First-principles data

Task: estimate the hybrid DFT (HSE06) result for ZnCuTi [No. 99] (constrained to the TiRhZn lattice).
Answer: density of states within about 0.2 eV of the Fermi level 0.402 states/eV per atom, spin polarisation near the Fermi level 21.76 % and largest spin moment on one atom 0.875 μB

Task: estimate the WC result for Ga$_{3}$Fe$_{2}$ [No. 164].
Answer: net magnetic moment 0.77 μB per atom

Q: What does hybrid DFT (HSE06) give for AgZnSb [No. 129]?
A: The calculated band gap is 0.00 eV.

Task: estimate the PET-MAD-S 1.6 (machine-learned potential) result for Ca$_{3}$P$_{2}$ [No. 164].
Answer: volume 26.5 Å³ per atom